## c-BN, uniaxially strained by -1.2% along [001]
r2SCAN meta-GGA results
lowest ω_opt(Γ) (< 0 if imaginary): 1047 cm-1
direction-averaged lattice contribution to the thermal conductivity at 300 K: 875.7 W m-1 K-1
phonon thermal conductivity κph in the plane normal to c at 300 K: 883.0 W m-1 K-1
κph ∥ c at 300 K: 861.2 W m-1 K-1
direction-averaged lattice contribution to the thermal conductivity at 300 K with every element isotopically pure: 1965 W m-1 K-1
observed: unstrained BN (cubic, F-43m): thermal conductivity = 6 W/(cm K) (polycrystal), thermal conductivity = 6 W/(cm K) (300 K); unstrained BN (zincblende, F-43m): thermal conductivity = 7.4 W/(cm K)

## MgIn2SeS3 (P1), uniaxially strained by +3.6% along [100]
DFT (PBEsol) results
lowest ω_opt(Γ) (< 0 if imaginary): 74.50 cm-1
relative permittivity εr (electronic contribution, averaged over directions): 5.851
isotropically averaged refractive index n(λ → ∞): 2.419

## PtSe2 (R-3m), at 0.5 GPa
rVV10 results
lowest ω_opt(Γ) (< 0 if imaginary): 158.0 cm-1

## LaZnPO (R-3m)
HSE03 results
lowest ω_opt(Γ) (< 0 if imaginary): 77.78 cm-1